With r2SCAN+U, we obtain for LaFeO4 [I41/amd] a computed least direct gap of 0.77 eV.

Calculations on hexagonal YScH2Br4 [P-6m2, #187] with HSE yield a computed least direct gap of 3.76 eV and a computed band gap with spin-orbit coupling of 3.71 eV.